DFT results

Formula	Case	Theory	Remark	Result
silicon (100)-(2×1) surface in which every dimer carries one OH group and one hydrogen atom (OH always on the same side of the row)	HfCl4 adsorbed on a full inhibitor layer of (dimethylamino)trimethylsilane (bound by SiMe3(NMe2) + H* → SiC3H9* + C2H7N; 3.4 per nm²), less one molecule per cell,, cell footprint 1.18 nm²	r2SCAN+rVV10	-	shortest Hf–O distance between the molecule and the surface (Hf in the molecule, O in the surface) 2.33 Å; height of the precursor Hf atom above the topmost heavy atom of the undisturbed layer -0.9 Å
amorphous HfO2 with 6.7 OH per nm²	tetraisopropoxohafnium adsorbed, 2.39 nm² cell	r2SCAN+rVV10	one patch of a glass that a learned potential made	shortest Hf–O distance between the molecule and the surface (Hf in the molecule, O in the surface) 2.16 Å; shortest O–Hf distance between the molecule and the surface (O in the molecule, Hf in the surface) 2.18 Å; shortest O–H distance between the molecule and the surface (O in the molecule, H in the surface) 1.60 Å; largest Hf-O bond stretch on adsorption 11 %; sum of the Bader net atomic charges over the adsorbed molecule 0.02 e
hydroxylated (0001) face of hexagonal wurtzite ZnO with OH in bridging positions at 5.6 groups per nm²	tetrakis(ethylmethylamido)hafnium adsorbed, cell footprint 1.08 nm²	r2SCAN+rVV10	includes a rearrangement of the surface; the polar slab has an unscreened field	shortest Hf–O distance between the molecule and the surface (Hf in the molecule, O in the surface) 2.05 Å; shortest N–Zn distance between the molecule and the surface (N in the molecule, Zn in the surface) 2.06 Å; largest Hf-N bond stretch on adsorption 18 %; sum of the Bader net atomic charges over the adsorbed molecule 0.10 e
amorphous InGaZnO4 with 6.9 OH per nm²	tetrakis(tert-butoxo)hafnium adsorbed, 2.33 nm² cell	r2SCAN+rVV10	includes a rearrangement of the surface; one patch of a glass that a learned potential made; the adsorbed molecule has a nearly broken bond; the slab has a lower form	shortest Hf–O distance between the molecule and the surface (Hf in the molecule, O in the surface) 2.00 Å; shortest O–Ga distance between the molecule and the surface (O in the molecule, Ga in the surface) 1.87 Å; shortest O–H distance between the molecule and the surface (O in the molecule, H in the surface) 1.74 Å; largest Hf-O bond stretch on adsorption 20 %; sum of the Bader net atomic charges over the adsorbed molecule 0.03 e